Calculated properties

formula, case, functional, remark, change in adsorption energy from the clean surface (positive if weaker) [eV]
SiH3SiHSiH3 adsorbed on Ni/Si-terminated NiSi(111) precovered with 1.3 iPr-amd per nm², "1.54 nm² cell, iPr-amd: N,N'-diisopropylacetamidinate", optB88-vdW//rev-vdW-DF2, the same calculation in rev-vdW-DF2 missed its lab check on clean surfaces; an adsorbed state may be short-lived; the clean surface's cell may differ in width, 0.19
OH adsorbed on the (110) face of molybdenum with an existing adlayer of 2.3 acac/nm², "1.75 nm² cell, acac: acetylacetonate", RPBE//rev-vdW-DF2, the same calculation in rev-vdW-DF2 missed its lab check on clean surfaces; the layer rearranges into a lower form than its reference; the clean surface's cell may differ in width, 0.25
HCHO on PF3-precovered Ir(111) (2.9 PF3/nm²), slab area 1.03 × 10⁻¹⁴ cm² per cell, optB88-vdW//rev-vdW-DF2, the same calculation in rev-vdW-DF2 missed its lab check on clean surfaces; an adsorbed state may be short-lived, -0.04
Ti(N(CH3)2)4 adsorbed on Si-terminated C54-TiSi2(111) precovered with 5.5 I per nm², slab area 1.82 × 10⁻¹⁴ cm² per cell, RPBE//rev-vdW-DF2, the same calculation in rev-vdW-DF2 missed its lab check on clean surfaces; the clean surface was searched harder than the layer; it binds differently on the clean surface, 0.51
"HCO* on O-precovered Ru(0001), 9.8 O nm⁻²", slab area 1.02 × 10⁻¹⁴ cm² per cell, optB88-vdW//rev-vdW-DF2, the same calculation in rev-vdW-DF2 missed its lab check on clean surfaces; an adsorbed state may be short-lived, 0.51
SiHI2 adsorbed on Si-terminated TaSi2(10-12) with 11.8 × 10¹⁴ atoms/cm² of predeposited Si, slab area 1.53 × 10⁻¹⁴ cm² per cell, RPBE//rev-vdW-DF2, the same calculation in rev-vdW-DF2 missed its lab check on clean surfaces; an adsorbed state may be short-lived, -0.23
HCHO on Rh(111) with 2.5 Me-amd nm⁻² preadsorbed, "1.57 nm² cell, Me-amd: N,N'-dimethylacetamidinate", RPBE//rev-vdW-DF2, the same calculation in rev-vdW-DF2 missed its lab check on clean surfaces; the clean surface's cell may differ in width, 0.13
"MoF6 on tetragonal MoSi2(112), Si-terminated, precovered with CH3 (6.5 nm⁻²)", slab area 1.24 × 10⁻¹⁴ cm² per cell, rev-vdW-DF2, "this method missed its lab check on clean surfaces; the surface itself rearranges; the layer rearranges into a higher form than its reference, and a lower one may exist; a ligand has nearly left the adsorbed molecule; the layer has a lower arrangement that the search missed; may include a further rebuilding of the surface", 1.51
SiH2I adsorbed on the N(CH3)2-precovered Si-terminated Mo3Si(110) surface (3.7 N(CH3)2/nm²), slab area 1.35 × 10⁻¹⁴ cm² per cell, optB88-vdW//rev-vdW-DF2, the same calculation in rev-vdW-DF2 missed its lab check on clean surfaces; an adsorbed state may be short-lived; the search may have missed a lower arrangement of the layer, 0.19
acac adsorbed on Al-terminated RuAl(100) precovered with 7.4 Al per nm², "1.61 nm² cell, acac: acetylacetonate", r2SCAN+rVV10//rev-vdW-DF2, the same calculation in rev-vdW-DF2 missed its lab check on clean surfaces; the clean surface's cell may differ in width, -0.80
Al(CH3)2 adsorbed on the CH3O-precovered Al-terminated Al3Ta(110) surface (8.6 CH3O/nm²), slab area 1.4 × 10⁻¹⁴ cm² per cell, RPBE//rev-vdW-DF2, "the same calculation in rev-vdW-DF2 missed its lab check on clean surfaces; the surface itself rearranges; the layer rearranges into a higher form than its reference, and a lower one may exist; an adsorbed state may be short-lived; the layer has a lower arrangement that the search missed; it binds differently on the clean surface", 0.27
AlH3(N(CH3)3) adsorbed on Al/Sc-terminated Al3Sc(111) precovered with 2.5 acac per nm², "2.03 nm² cell, acac: acetylacetonate", RPBE//rev-vdW-DF2, the same calculation in rev-vdW-DF2 missed its lab check on clean surfaces; it may split as it lands; an adsorbed state may be short-lived; the clean surface's cell may differ in width, 1.27
SiH3Cl adsorbed on Si-terminated CoSi2(111) precovered with 0.7 iPr-dad per nm², "1.49 nm² cell, iPr-dad: 1,4-diisopropyl-1,4-diazabutadiene", r2SCAN+rVV10//rev-vdW-DF2, the same calculation in rev-vdW-DF2 missed its lab check on clean surfaces; the clean surface's cell may differ in width, -0.10
SiH3CH3 on the Ni-terminated (100) surface of δ-Ni2Si (axes b < a < c) bearing 2.9 CH2CHCH2 species per nm², slab area 1.05 × 10⁻¹⁴ cm² per cell, r2SCAN+rVV10//rev-vdW-DF2, "the same calculation in rev-vdW-DF2 missed its lab check on clean surfaces; the layer rearranges into a higher form than its reference, and a lower one may exist; it may split as it lands", 0.59
atomic Cl adsorbed on Co/Si-terminated CoSi(100) precovered with 2.6 acac per nm², "1.56 nm² cell, acac: acetylacetonate", rev-vdW-DF2, this method missed its lab check on clean surfaces; the clean surface's cell may differ in width, 0.13